{"formula": "ScZr4In", "sg": "Cmmm", "xc": "DFT-PBEsol", "bulk modulus [GPa]": 88}
{"formula": "orthorhombic CuCoSnSe₄", "sg": "Imma, #74", "case": "on the lattice of CuCoSnS4", "xc": "DFT-r2SCAN", "bulk modulus [GPa]": 159}
{"formula": "cubic ScRu₂", "sg": "Fd3̄m, #227", "xc": "DFT-PBEsol", "bulk modulus [GPa]": 208}
{"formula": "InCuAl2O4", "sg": "P-6m2", "xc": "MACE-MPA-0 (machine-learned potential)", "bulk modulus [GPa]": 144}
{"formula": "hexagonal LiAgC₂", "sg": "P6̄m2, #187", "xc": "DFT-PBEsol", "bulk modulus [GPa]": 45}
{"formula": "tetragonal ordered AgBr₀.₅I₀.₅", "sg": "P4/mmm, #123", "case": "on the lattice of Na2BrI", "xc": "DFT (LDA)", "bulk modulus [GPa]": 23}
{"formula": "Ni7AuSn8", "sg": "P-3m1", "xc": "DFT-HSE06", "bulk modulus [GPa]": 121}
{"formula": "tetragonal AgGa₆Sn", "sg": "P4/mmm, #123", "xc": "PET-MAD-S 1.6 (machine-learned potential)", "bulk modulus [GPa]": 56}